According to r2SCAN meta-GGA, the FeIr3Al4 (110) surface (P4/mmm) (remark: on (110), O next to Al and Fe, H to Ir) has an activation barrier E_a for H2O(ads) dissociation calculated with the r2SCAN functional of 0.66 eV, a H2O dissociated-state energy with the fragments next to each other (r2SCAN meta-GGA) of -1.93 eV and a r2SCAN transition-state energy for H2O dissociation of -0.099 eV.
According to r2SCAN meta-GGA, HfTa4Mo5 (R-3m) has an incompressibility of 222 GPa.
According to r2SCAN meta-GGA, Nb2Sn (I4/mmm) has a crystallographic density D_x of 8.81 g/cm³, an energy relative to the most stable decomposition products of 16 meV atom⁻¹, a cohesion energy of 5.57 eV atom⁻¹ and a DOS(E_F) of 0.42 per eV per atom.
At the r2SCAN meta-GGA level, Cu3PdO6 (P2/m) shows a calculated band gap E_g of 0.00 eV.
At the r2SCAN+rVV10 level, In24RhAs7Se24 (P1) (no spin) shows a crystallographic density D_x of 5.53 g/cm³ and a cohesion energy of 3.33 eV atom⁻¹.
According to r2SCAN meta-GGA, the D024 HfPt3 (20-21) surface has a surface formation energy of 2.31 J/m².
According to r2SCAN+rVV10, LiMnI4 (P21/c) has a crystallographic density D_x of 4.87 g/cm³, an energy relative to the most stable decomposition products of 44 meV atom⁻¹ and a cohesion energy of 2.63 eV atom⁻¹.
According to r2SCAN+rVV10, the CaAl5 (11-22) surface (P6/mmm) has a surface formation energy of 0.99 J/m².
At the r2SCAN meta-GGA level, InGa2P3 (Cc) shows a shear modulus G of 48 GPa and a Young modulus of 120 GPa.
At the HSE06 hybrid DFT level, PbLa2Se4 (I-42d) shows a calculated smallest direct gap of 2.53 eV. In experiments on PbLa2Se4 (I-43d), the band gap is 1.26 eV (p-type).
At the r2SCAN meta-GGA level, the Ca3La4O9 (10-2) surface (Cc) shows a surface formation energy of 1.05 J/m².
According to r2SCAN meta-GGA, the (131) surface of Mn2B3 (Cmcm) (remark: on (131), O next to Mn, H to B and Mn) has an activation barrier E_a for H2O(ads) dissociation calculated with the r2SCAN functional of 0.83 eV, a dissociative adsorption barrier of gas-phase H2O (r2SCAN) of 0.13 eV, a H2O dissociated-state energy with the fragments next to each other (r2SCAN meta-GGA) of -0.44 eV and a r2SCAN transition-state energy for H2O dissociation of 0.133 eV.
At the r2SCANh level, TlBa16Cu15O24 (Cm) shows a heat of formation of -1.84 eV atom⁻¹.
According to r2SCAN meta-GGA, VNi6Al (P63/mmc) has an average formation energy E_f for a vacancy set of 1.88 eV.
At the r2SCAN meta-GGA level, Pu2Cu7 (Cmcm) shows an incompressibility of 109 GPa.
At the r2SCAN+rVV10 level, Mg2CdZn2Se5 (I-4m2) shows a hydrogenic donor ionization energy E_D of 34.5 meV, a donor Bohr radius of 25.0 angstrom and a static relative permittivity ε_r screening a point charge of 8.3.